When the removal of one surface atom as ZnF2(g) on initially clean amorphous InGaZnO₄ after adsorption of 3.4 HF/nm² (1.16 nm² cell) is calculated with RPBE//r2SCAN+rVV10 (remark: not checked against measurements; a rebuilt layer, which a real surface needn't reach; an upper bound; one patch of a glass that a learned potential made), the removal energy (at the easiest site found, with any ligands taken from the surface) is 2.84 eV. We ran r2SCAN ΔSCF on r2SCAN+rVV10 geometries on a C atom (in C9H22O4V; bonded to 3 H and C; one of 6 alike) of the adsorbed product of the step O-H* + VO(OiPr)3 → O-V(OH)(OiPr)3* on α-cristobalite SiO₂(101) surface with 4.9 single silanol groups per nm² (coverage 0.61 per nm²) (remark: its lab check passed, but had no case like this; the product may have lower forms) and found that its core-level C 1s binding energy (from the vacuum level of the adsorbate-free surface, calibrated to one measured line) is 290.35 eV.